Computed values

TASK gives a V_As defect in the vicinity of the interface between Al<sub>2</sub>O<sub>3</sub> and the Ga-terminated (001) surface of GaAs (IF 1, upper cation-terminated (001) GaAs face against Al<sub>2</sub>O<sub>3</sub>, depth 4.7 Å in GaAs, NN: 4 Ga) (remark: one site in one model; a metastable level in HSE06; the defect moves or rebonds away from this site; the same calculation in HSE06 missed its lab check) an E<sub>t</sub> − E<sub>v</sub> (-1/-2), GaAs of 0.88 eV and an E<sub>t</sub> − E<sub>v</sub> (-2/-3), GaAs of 0.65 eV.